First-principles data

Formula; System; Method; Remark; Result
Ta2O5 in non-crystalline form; reaction Ta-O + CH3OH → Ta-OCH3 + H-O of one molecule with one Ta-O bond, at one 1.97 Å bond picked for a low transition state and for a low product, with the attacked Ta bonded to 6 O, and the leaving O to 2 Ta at an angle of 171° to the bond; transition-state theory on r²SCAN+rVV10; "not checked against measurements; a learned potential made the glass; other bonds change too; may be several orders of magnitude too high; the search is unsure in glasses with a metal; the attacked bond doesn't fully break; no tunnelling or back reaction"; "log10 of the rate constant in s⁻¹ from the pre-reaction complex at 25 °C 7.9; reaction rate per bond at 25 °C in equilibrium with a gas reservoir at 1 bar (log10 of the value in s⁻¹) 1.9"
Pt(111) with a quarter monolayer of O adsorbed at fcc hollows in a (2×2) pattern; "C atom (in C2H3O; bonded to 3 H and C) of reacted acetic acid (split into C2H3O (on O and Pt) and OH (on Pt)), coverage 0.94 per nm²"; RPBE ΔSCF on r²SCAN+rVV10 geometries; "not checked against measurements; other products may be lower"; C 1s CLS (reference: C bonded to 3 H and C in AcOH gas, adsorbate-free surface WF added) -1.47 eV